Simulation summary

r2SCAN run on (110) Zn2BeO3 surface (space group Imm2, no. 44), half a layer of O termination above Zn finished: calculated energy gap at the surface = 2.32 eV
r2SCAN+rVV10 run on (101) C9H7NaO7 surface (space group P-1, no. 2), O termination above H finished: calculated energy gap at the surface = 3.44 eV
r2SCAN run on (100) SrMgO2 surface (space group Pnma, no. 62), Mg (out of SrMg) termination above half a layer of O, Sr (out of SrMg), O, O, SrMg, 2 O, SrMg and O finished: calculated energy gap at the surface = 2.91 eV
r2SCAN run on Sr2CaIrO6 (space group P21/c), (10-1) surface, ending in O over O and O finished: calculated energy gap at the surface = 0.47 eV
r2SCAN run on (110) Ag4SiO4 surface (space group P42/n, no. 86), Ag termination above O finished: calculated energy gap at the surface = 0.97 eV
r2SCAN run on Cs2TcF6 (space group P-3m1), (01-11) surface, ending in 2 F over F finished: calculated energy gap at the surface = 2.62 eV
r2SCAN+rVV10 run on (010) Mg3TeSe2 surface (space group Cc, no. 9), MgTeSe termination above Mg finished: calculated energy gap at the surface = 2.95 eV